Calculated properties

Q: What does r2SCAN+rVV10 give for the etch step Cl2(g) → Cl (on 2 Au) + Cl (on 3 Au) (Cl2 breaking its Cl-Cl bond) on clean Au(111) (1.16 nm² surface cell) (remark: a structure isn't fully relaxed)?
A: The r‡(Cl-Cl), bond cleaved in the reaction is 2.40 Å and the lower bound on the magnitude of the transition-state imaginary frequency is 20 cm^-1.

Task: estimate the r2SCAN+rVV10 result for the etch step Cl2(g) → Cl (on a further Si) + Cl (on a further Si), with the surface's Si-Si and Si-Si parted, and Si-H formed (the first reaction of Cl2 near the Si-Si back bond of (*Si)2SiCl2; once the site has reacted with 1 HCl) on Si(111), with one H on each top Si atom (1.15 nm² cell).
Answer: r‡(Cl-Cl), bond cleaved in the reaction 2.44 Å and lower bound on the magnitude of the transition-state imaginary frequency 356 cm^-1